Calculations on hexagonal MnRuAs in P-62m, no. 189 (at 4.5 GPa) with DFT-PBEsol yield a density of states within about 0.2 eV of the Fermi level of 0.548 states/eV per atom, a spin polarisation near the Fermi level of -25.34 % and a largest spin moment on one atom of 3.472 μB.